At the rev-vdW-DF2 level, the CH₃CH₂I* → CH₂CH₂I* + H* step on the (0001) facet of Ru precovered with 1.3 DMPD per nm² (1.59 nm² cell, dmpd: 2,4-dimethylpentadienyl) (remark: this method missed its lab check on clean surfaces' barriers; any barrier to entering the layer is left out; the saddle is mainly another motion than the bond's breaking; a reactant or product has no intact minimum; further bonds break past the saddle) shows an energy of the activated complex relative to the reactant in the gas phase of -1.12 eV.
At the RPBE//rev-vdW-DF2 level, the reaction Rh(C2H4)2(acac)* → Rh(C2H4)(acac)* + C2H4* on Rh(211) precovered with 7.9 O per nm² (1.78 nm² cell, acac: acetylacetonate) (remark: the surface itself rearranges; any barrier to entering the layer is left out; DFT didn't follow the whole path) shows an energy of the activated complex relative to the reactant in the gas phase of 2.29 eV.
According to RPBE//rev-vdW-DF2, the reaction MoCp(CO)2(NO)* → Mo(cyclo[CCHCHCHCH])(CO)2(NO)* + H* on Mo(321) precovered with 10.8 H per nm² (1.67 nm² surface supercell) has an energy of the activated complex relative to the reactant in the gas phase of 0.35 eV and a change in apparent activation energy relative to the clean surface, both measured from the gas phase of 2.24 eV.
According to optB88-vdW//rev-vdW-DF2, the reaction Ir(CH2CHCHCH2)(Cp)* → Ir(CH2CHCHCH2)* + (Cp)* on Ir(211) precovered with 7.7 NH per nm² (1.82 nm² surface supercell) (remark: the same calculation in rev-vdW-DF2 missed its lab check on clean surfaces' barriers; any barrier to entering the layer is left out) has an energy of the activated complex relative to the reactant in the gas phase of -0.58 eV.